Calculated properties

F7 Rb2 Te1(11-1) slab [C2/c, #15] by r2SCAN -> surface energy 0.16 J/m²
Ru1 Sc1 Zn2(331) slab [Fm-3m, #225] by r2SCAN (remark: perhaps lowered by a distortion) -> surface energy 1.28 J/m²
Cu1 Sb2 Y1(103) slab [P4/nmm, #129] by r2SCAN -> surface energy 0.73 J/m²
Cu2ZnGeTe2S2 [C2], (31-1) surface by r2SCAN+rVV10 (remark: may be polar) -> surface energy 0.58 J/m²
Cs1 Tb1 Te4(111) slab [P4/nbm, #125] by r2SCAN -> surface energy 0.33 J/m²
C4 Nb4 Sc1(110) slab [I4/m, #87] by r2SCAN -> surface energy 2.36 J/m²
As1 Nb1 O5(001) slab [P4/n, #85] by r2SCAN+rVV10 -> surface energy 0.59 J/m²
Ag4 Ba1 Te3(001) slab [Cmcm, #63] by r2SCAN+rVV10 -> surface energy 0.47 J/m²
Ga1 N1 Ti1 V1(20-21) slab [P63mc, #186] by PBEsol -> surface energy 1.96 J/m²
Ag1 Al2 Cu1 S4(101) slab [I-4, #82] by r2SCAN+rVV10 -> surface energy 0.69 J/m²
Co4 Fe3(105) slab [I4/mmm, #139] by r2SCAN -> surface energy 2.84 J/m²
L12 MnPt3 [Pm-3m], (221) surface by r2SCAN -> surface energy 1.99 J/m²
Sr5Nb4O15 [P-3m1], (10-13) surface by r2SCAN -> surface energy 1.02 J/m²
Sn2Te3 [R-3m], (0001) surface by r2SCAN+rVV10 -> surface energy 0.18 J/m²
LaCo2Ga9 [P6/mmm], (10-10) surface, no spin by r2SCAN -> surface energy 1.01 J/m²
Pd3Te4 [C2/m], (100) surface by r2SCAN+rVV10 -> surface energy 0.46 J/m²
Cr1 F1 S1(001) slab [Pmmn, #59] by r2SCAN+rVV10 -> surface energy 0.17 J/m²
lead scandium antimonate(110) slab [C2/c, #15] by r2SCAN (remark: perhaps lowered by a distortion) -> surface energy 1.08 J/m²
beta′-molybdic oxide(001) slab [P21/c, #14] by r2SCAN+U (remark: may be polar) -> surface energy 1.52 J/m²
ordered Ge0.5Si0.5S2(112) slab [I-4, #82] by r2SCAN+rVV10 -> surface energy 0.76 J/m²
As2 Sc3(201) slab [Pnma, #62] by r2SCAN -> surface energy 1.18 J/m²
Ca1 In2 Sb2(20-21) slab [P63/mmc, #194] by r2SCAN+rVV10 -> surface energy 0.70 J/m²
C1 Dy2 O1(100) slab [I41/amd, #141] by r2SCAN -> surface energy 1.11 J/m²
Hf2 Rh1 Ta2(110) slab [I4/mmm, #139] by r2SCAN -> surface energy 2.21 J/m²
Y2(CN2)3 [R-3c], (01-12) surface by r2SCAN -> surface energy 0.54 J/m²
Ag3Bi4O12 [Im-3], (301) surface by r2SCAN+rVV10 -> surface energy 0.99 J/m²
Au3 La3 Ni1(02-21) slab [R-3, #148], without spin polarization by r2SCAN+rVV10 -> surface energy 1.10 J/m²
Al1 B6 Sc2(041) slab [Pbam, #55] by r2SCAN -> surface energy 2.30 J/m²
Cl2 Fe2 Mg1 Mo2 O8(110) slab [C2/m, #12] by r2SCAN -> surface energy 0.35 J/m²
Ge1 H1 Ti2(112) slab [I4/mcm, #140] by r2SCAN -> surface energy 1.92 J/m²
Ca2 Ge2 K2 O7(10-10) slab [P-31m, #162] by r2SCAN -> surface energy 0.80 J/m²
ZrMo2Al4 [I4/mmm], (110) surface by r2SCAN -> surface energy 2.02 J/m²